DFT results

We ran r2SCAN meta-GGA on KCuMnCl6 (P312) and found that its formation energy is -1.30 eV/atom.

When monoclinic SbS2 (C2/m) is calculated with r2SCAN+D3(BJ), the shortest distance from S to its first shell of neighbours is 2.060 Å and the longest distance from S to its first shell of neighbours is 2.737 Å.

When TiAgCuAl (F-43m) is calculated with MS1, the volume is 14.9 Å³/atom.

We ran WC on monoclinic HfZrMo4O16 (Pm) (-0.8% biaxial strain in the (001) plane) and found that its calculated smallest direct gap is 3.215 eV.

When SrMgPt2Si2 (P-3m1) is calculated with RPA@r2SCAN, the formation energy is -0.80 eV/atom.

We ran r2SCAN meta-GGA on cubic RhCoAl2 (Fm-3m) and found that its formation energy is -0.84 eV/atom.

We ran r2SCAN meta-GGA on orthorhombic Ge3Si3C2 (Pmm2) (-1.2% uniaxial strain along [001]) and found that its median energy of the optical transitions is 4.622 eV, its energy relative to the unstrained cell is 1.239 meV/atom and its uniaxial stress, positive in tension is -2.038 GPa.

We ran DFT (PBEsol) on tetragonal Ru2PtNiAl4 (P4mm) (on the lattice of Ru2CoNiAl4) and found that its elastic constant C33 is 402.5 GPa, its elastic constant C44 is 131.9 GPa, its Poisson's ratio (Hill average) is 0.301, its longitudinal speed of sound in a polycrystal is 6.597 km/s, its transverse speed of sound in a polycrystal is 3.522 km/s and its elastic Debye temperature is 506.1 K.

When triclinic C6H16O4P2 (P-1) is calculated with optPBE-vdW, the mean electron effective mass is 1.13 m_e.

We ran r2SCAN meta-GGA on hexagonal CaCu3Si2 (P6/mmm) and found that its formation energy is -0.21 eV/atom.

We ran SevenNet-0 (machine-learned potential) on tetragonal WZnGa2 (I-4m2) and found that its formation energy is 0.08 eV/atom.

When CsNaBi3 (Fmmm) is calculated with DFT-LDA, the density of states within about 0.2 eV of the Fermi level is 0.417 states/eV per atom.